Simulation summary

- orthorhombic HfMoCo<sub>2</sub>Si<sub>2</sub> in Pmn2<sub>1</sub>: GGA-PBEsol (remark: doubtful: it includes the strain energy of another functional's geometry) E<sub>form</sub> -0.74 eV atom⁻¹